r2SCAN predicts that TlPtTiLi in F4̄3m (remark: doubtful: two programs disagree under PBEsol) has an effective mass of electrons of 3.03 m_0.
r2SCAN gives FeY₃Sb in Pm3̄m a ΘD (elastic) of 240.8 K.
PBEsol gives Hf₂GeN in P6₃/mmc (+2.4% biaxial strain in the (0001) plane) an atomic volume of 15 Å3/atom.
evGW0@r2SCAN gives IrTaSi in F4̄3m a calculated smallest direct gap of 2.131 eV.